Calculated properties

Crystal & Symmetry & Method & Result \\
\hline
AuScS2 & R-3m & r2SCAN+rVV10 & ΔHf -1.37 eV per atom \\
Na2CN2 (010) surface & C2/m & r2SCAN & surface energy per unit area 0.35 J m⁻² \\